{"formula": "ordered CuS0.5Te0.5", "sg": "I-42d, No. 122", "xc": "PET-MAD-S 1.6 (machine-learned potential)", "Voigt–Reuss–Hill shear modulus [GPa]": 9.27, "Young's modulus E in the Hill approximation [GPa]": 26.75, "C11 [GPa]": 83.53, "C12 [GPa]": 77.23, "C13 [GPa]": 72.28, "C33 [GPa]": 91.05}
{"formula": "La7Zn", "sg": "Fm-3m, No. 225", "xc": "SevenNet-0 (machine-learned potential)", "Voigt–Reuss–Hill shear modulus [GPa]": 3.75, "Young's modulus E in the Hill approximation [GPa]": 10.76, "C11 [GPa]": 32.89, "C12 [GPa]": 24.43, "C44 [GPa]": 3.46, "VRH Poisson's ratio": 0.434}
{"formula": "TaTi2SiC4", "sg": "P3m1", "xc": "PET-OMat-S (machine-learned potential)", "Voigt–Reuss–Hill shear modulus [GPa]": 65.55, "Young's modulus E in the Hill approximation [GPa]": 175.0, "C11 [GPa]": 277.0, "C12 [GPa]": 124.7, "C13 [GPa]": 141.1, "C33 [GPa]": 225.4}
{"formula": "SbP5", "sg": "Cm", "xc": "PET-MAD-S 1.6+D3(BJ) (machine-learned potential)", "Voigt–Reuss–Hill shear modulus [GPa]": 21.68, "Young's modulus E in the Hill approximation [GPa]": 51.53, "VRH Poisson's ratio": 0.189}